Computed values

Calculations on the reaction O-SiH3* + H2Se → O-SiH2(SeH)* + H2 (co-reactant's ligand exchange; following O-H* + SiH3(NiPr2) → O-SiH3* + HNiPr2; the grafted Si is bonded to one O of the surface) on (101) surface of α-cristobalite SiO2 with 4.9 Q³ silanols per nm² (simulation box cross-sectional area: 1.63 nm2) with r2SCAN+rVV10 (remark: charges from the smooth valence density) yield a q_Bader(reacting Si) at the TS of 2.75 e and a q_Bader(reacting Se) at the TS of -0.39 e.